Calculated properties

Task: estimate the r2SCAN meta-GGA result for a Bi substitutional on Sb in La3CSb in P63/mmc (1 in 6).
Answer: lattice parameter a 7.110 Å, c-axis lattice parameter 6.259 Å, mean distance between the dopant and its 12 nearest neighbours 3.676 Å and change in cell volume per atom 0.525 %

Q: What does r2SCAN meta-GGA give for a neutral Pd-on-Sb antisite defect in Ti8PdSi2Sb4 in C2 (30-atom cell)?
A: The average nearest-neighbor outward relaxation at the defect site is -0.043 Å and the largest displacement magnitude among host-lattice atoms is 0.147 Å.

Q: What does r²SCAN+SOC give for the Mg2TaPt3(101) surface in P4/mmm (11.1 Å film)?
A: The E_surf is 1.94 J/m^2.

Task: estimate the r2SCAN meta-GGA result for La3PS2 in C2/m.
Answer: ΔE_f -2.29 eV per atom

Task: estimate the r²SCAN+SOC result for a Cl substitutional on F in cubic scandium fluoride (1 in 24).
Answer: substitution energy 2.87 eV

Task: estimate the r2SCAN meta-GGA result for neutral O at an interstitial site in SnSi5C6 in Pmm2 (48-atom cell, from the pure elements).
Answer: ΔE_f 0.07 eV

Task: estimate the mBEEF result for a Pb substitutional on Ag in Sr2AgO2Br in R-3m (1 in 4).
Answer: total magnetic moment per cell 1 Bohr magnetons and maximum local spin moment 0.209 Bohr magnetons

Task: estimate the PET-MAD-S 1.6 (machine-learned potential) result for Y4Au2MgGa in C2/m (remark: doubtful).
Answer: volume per atom 23.8 A^3/atom

Task: estimate the MS0 result for a neutral Sb-on-Al antisite defect in ordered In0.5Al0.5As0.5Sb0.5 in P-4m2 (32-atom cell).
Answer: theoretical energy gap between occupied and unoccupied states 0.000 eV

Q: What does DFT (PBEsol) give for Ta2Pd4Ag3 in C2/m?
A: The volume per atom is 15.5 A^3/atom.

Task: estimate the HSE06 hybrid DFT result for a neutral vacancy on the Zn sublattice (14-fold site) in YCo2Zn10 in C2/m (26-atom cell, from the pure elements) (remark: doubtful: it includes the strain energy of another functional's geometry).
Answer: ΔE_f 1.09 eV

Q: What does DFT (PBEsol) give for La2IrPd in Fm-3m?
A: The density of states within about 0.4 eV of the Fermi energy is 0.605 states/eV per atom.

Task: estimate the DFT (PBEsol) result for BaMgPt2In in I-4m2.
Answer: density of states within about 0.4 eV of the Fermi energy 0.470 states/eV per atom, G_VRH 24.07 GPa, Hill Young's modulus E_H 65.67 GPa, second-order elastic constant C11 104.1 GPa, second-order elastic constant C12 54.91 GPa and second-order elastic constant C13 72.07 GPa

Q: What does r²SCAN+D3(BJ) give for a S substitutional on C in Zr4CN3 in P4/mmm (1 in 4)?
A: The density of states within about 0.4 eV of the Fermi energy is 0.295 states/eV per atom.

Q: What does HSE06 hybrid DFT give for Ti2Nb2C3 in P-1?
A: The density of states within about 0.4 eV of the Fermi energy is 0.306 states/eV per atom.

Task: estimate the r2SCAN meta-GGA result for ZnCdHg6Te8 in Pm.
Answer: formation energy referenced to the Pmn21 phases of CdHg3Te4 and ZnHg3Te4 1.919 meV atom⁻¹